Calculated properties

ωB97M-V without VV10//ωB97X-D3(BJ) gives gaseous Ir(MeCp)(CO) (name: carbonyl(methylcyclopentadienyl)iridium) (remark: a ground state's spin is unsure) a dipole moment of 3.27 D.